First-principles data

crystal; space group; case; theory; cleavage energy E_cl [J m-2]
Nb2W2O11; R-3m; two-dimensional crystal, 2 layers; r2SCAN+D3(BJ); 0.6